Simulation summary

r2SCAN on PBEsol geometries gives substitutional Mn (Ta site) at the 1/2⟨111⟩ dislocation of screw character in elemental tantalum in Im-3m (Burgers vector b = 1/2⟨111⟩, ξ = ⟨111⟩, linear defect density of 1 per 8.5 Å) (remark: this method missed its lab check) a binding energy to the dislocation (positive if they attract) of 0.04 eV.
PBEsol on HSE06 geometries predicts that a Si dangling bond (backed by two Si and one O) with added Cl (charge 0; 0.2 Å into the Si from the Si/SiO2 interface at the channel's upper face; nearest its centre are Cl at 1.0 Å, Si at 1.0 Å and O at 2.3 Å) in a stack of HfO2/SiO2 bilayer on (001) silicon (remark: atoms' shifts narrowly missed their lab check; one small model of the interface) has an initial-state Si 2p binding-energy shift caused by the defect (one atom 4.0 Å from the defect's centre) of 0.03 eV, an initial-state Si 2p binding-energy shift caused by the defect (one atom 4.1 Å from the defect's centre) of 0.00 eV, an initial-state Si 2p binding-energy shift caused by the defect (one atom 4.3 Å from the defect's centre) of -0.02 eV and an initial-state Si 2p binding-energy shift caused by the defect (mean over 2 atoms 4.4 Å from the defect's centre) of 0.00 eV.